{"formula": "C32H18F4", "sg": "No. 2", "xc": "r²SCAN+rVV10", "valence-band hole effective mass at an angle of 7° to a [m₀]": 0.73, "effective hole mass at 16 degrees from the direction perpendicular to the a–c plane [m₀]": 5.9}
{"formula": "CuSb6O8(SO4)2", "sg": "P-1", "xc": "r²SCAN+rVV10", "mh* (4° from a*) [m₀]": 2.5, "hole effective mass at 25° from the c* axis [m₀]": 10, "mh* (25° from b) [m₀]": 16}
{"formula": "Ca2AgWO6", "sg": "No. 1", "xc": "r²SCAN", "valence-band hole effective mass at an angle of 5° to a [m₀]": 5.8, "mh* (4° from b) [m₀]": 13, "hole effective mass at 3° from the c* axis [m₀]": 39}
{"formula": "PdO2", "sg": "Pnnm", "xc": "r²SCAN", "effective mass of holes in the b direction [m₀]": 0.79, "hole effective mass along the c axis [m₀]": 2.6, "a-axis hole mass mh,a [m₀]": 2.6}
{"formula": "Na5AcO4", "sg": "No. 12", "xc": "r²SCAN", "effective mass of holes at an angle of 23° to [101] [m₀]": 0.61, "effective mass of holes in the b direction [m₀]": 15}
{"formula": "C34H20CaO8", "sg": "No. 2", "xc": "r²SCAN+rVV10", "valence-band hole effective mass at an angle of 2° to a [m₀]": 5.1, "hole effective mass mh* at 8° from [001] [m₀]": 48}
{"formula": "CrICl2", "sg": "No. 12", "xc": "r²SCAN+U+rVV10", "effective mass of holes at an angle of 2° to [10−1] [m₀]": 4.6, "effective mass of holes in the b direction [m₀]": 9.6, "m*h (∥ [101]) [m₀]": 12}
{"formula": "orthorhombic LaCrO3", "xc": "r²SCAN+U", "a-axis hole mass mh,a [m₀]": 3.9, "hole effective mass along the c axis [m₀]": 5.5, "effective mass of holes in the b direction [m₀]": 5.6}